{"compound": "scheelite-type VLuO₄", "method": "vdW-DF2", "remark": "doubtful: it includes the strain energy of another functional's geometry", "formation enthalpy [eV atom⁻¹]": -3.25}
{"compound": "TaNbW2Te8", "space_group": "Pm", "method": "DFT-PBE", "remark": "doubtful: it includes the strain energy of another functional's geometry", "formation enthalpy [eV atom⁻¹]": -0.21}
{"compound": "Si2CO2", "space_group": "I-4m2", "method": "PBE+D3(BJ)", "formation enthalpy [eV atom⁻¹]": -1.58}
{"compound": "CuS₂", "space_group": "#58", "method": "SevenNet-0 (machine-learned potential)", "formation enthalpy [eV atom⁻¹]": -0.10}
{"compound": "Mg3Hg2S2Te3", "space_group": "Cm", "method": "DFT (r2SCAN)", "remark": "doubtful: it includes the strain energy of another functional's geometry", "formation enthalpy [eV atom⁻¹]": -0.79}
{"compound": "Cu₃Co", "space_group": "#221", "method": "DFT-PBEsol", "remark": "doubtful: it includes the strain energy of another functional's geometry", "formation enthalpy [eV atom⁻¹]": 0.21}
{"compound": "Ni₂FeOsB₄", "space_group": "#6", "method": "DFT-PBE", "formation enthalpy [eV atom⁻¹]": -0.22}
{"compound": "ordered AlP₀.₄As₀.₆", "space_group": "#119", "method": "PET-MAD-S 1.6 (machine-learned potential)", "formation enthalpy [eV atom⁻¹]": -0.66}
{"compound": "Ga₃In₃AsSb₅", "space_group": "#8", "method": "DFT (r2SCAN)", "formation enthalpy [eV atom⁻¹]": -0.24}
{"compound": "ordered Sc₀.₅Ga₀.₂₅Al₀.₂₅N", "space_group": "#8", "method": "SevenNet-l3i5 (machine-learned potential)", "formation enthalpy [eV atom⁻¹]": -1.24}
{"compound": "ordered Zn₀.₅Hg₀.₅Se₀.₅Te₀.₅", "space_group": "#160", "method": "PET-MAD-S 1.6+D3(BJ) (machine-learned potential)", "formation enthalpy [eV atom⁻¹]": -0.40}
{"compound": "In2TeSe", "system": "sheet", "method": "DFT-PBE", "remark": "doubtful: it includes the strain energy of another functional's geometry", "formation enthalpy [eV atom⁻¹]": -0.42}
{"compound": "Zr₃CN₂", "space_group": "#139", "method": "PET-OMat-S (machine-learned potential)", "formation enthalpy [eV atom⁻¹]": -1.55}
{"compound": "NbBiSr₂O₆", "space_group": "#87", "method": "SevenNet-0+D3(BJ) (machine-learned potential)", "formation enthalpy [eV atom⁻¹]": -2.52}
{"compound": "Zn₃Ni₄La₂Ge₃", "space_group": "#191", "method": "DFT-PBE", "remark": "doubtful: it includes the strain energy of another functional's geometry", "formation enthalpy [eV atom⁻¹]": -0.41}
{"compound": "ordered Hf₀.₇₅Zr₀.₂₅O₂", "space_group": "#1", "method": "DFT-PBEsol", "formation enthalpy [eV atom⁻¹]": -3.54}
{"compound": "B2O3", "space_group": "R-3c", "system": "sheet, 1 layer", "method": "rev-vdW-DF2", "formation enthalpy [eV atom⁻¹]": -2.43}
{"compound": "La4AgAuCu2Se8", "space_group": "P2", "method": "BLYP", "remark": "doubtful: it includes the strain energy of another functional's geometry", "formation enthalpy [eV atom⁻¹]": -1.27}
{"compound": "ZrBe5", "space_group": "R32", "method": "PW91", "formation enthalpy [eV atom⁻¹]": 0.34}
{"compound": "LuYO₃", "space_group": "#155", "method": "DFT-PBE", "formation enthalpy [eV atom⁻¹]": -3.53}
{"compound": "NbK₆SbSe₈", "space_group": "#146", "method": "DFT-PBEsol", "formation enthalpy [eV atom⁻¹]": -0.95}
{"compound": "ordered ReMoS₁.₅SeTe₁.₅", "space_group": "#8", "method": "r²SCAN+D3(BJ)-ATM", "remark": "doubtful: it includes the strain energy of another functional's geometry", "formation enthalpy [eV atom⁻¹]": -0.40}
{"compound": "Ag₄ScMg₃", "space_group": "#229", "method": "DFT-PBE", "formation enthalpy [eV atom⁻¹]": -0.21}
{"compound": "Sb4S3Te3", "space_group": "Cm", "system": "sheet, 1 layer", "method": "PBE+D3(BJ)", "formation enthalpy [eV atom⁻¹]": -0.17}
{"compound": "Pt₃Pd₅Ge₄Si₄", "space_group": "#6", "method": "PET-OMat-S (machine-learned potential)", "formation enthalpy [eV atom⁻¹]": -0.53}
{"compound": "Sn₂CuPd", "space_group": "#146", "method": "TPSS", "remark": "doubtful: it includes the strain energy of another functional's geometry", "formation enthalpy [eV atom⁻¹]": -0.28}
{"compound": "ordered Ga₀.₅Al₀.₅As₀.₂₅P₀.₇₅", "space_group": "#6", "method": "MACE-MPA-0+D3(BJ) (machine-learned potential)", "formation enthalpy [eV atom⁻¹]": -0.47}
{"compound": "Ge2Sc2Se5", "space_group": "P-3m1", "system": "sheet, 1 layer", "method": "DFT (LDA)", "remark": "doubtful: it includes the strain energy of another functional's geometry", "formation enthalpy [eV atom⁻¹]": -1.06}
{"compound": "ordered Mg₀.₂₅Hg₀.₇₅Te", "space_group": "#215", "method": "PET-OMat-S (machine-learned potential)", "formation enthalpy [eV atom⁻¹]": -0.33}
{"compound": "In6Se5S", "space_group": "Cm", "method": "SevenNet-l3i5+D3(BJ) (machine-learned potential)", "formation enthalpy [eV atom⁻¹]": -0.51}
{"compound": "ordered NbMo₀.₅W₀.₅S₂Se₂", "space_group": "#6", "method": "DFT (LDA)", "remark": "doubtful: it includes the strain energy of another functional's geometry", "formation enthalpy [eV atom⁻¹]": -0.95}
{"compound": "Mo₂Ta", "space_group": "#69", "method": "DFT-PBEsol", "formation enthalpy [eV atom⁻¹]": -0.09}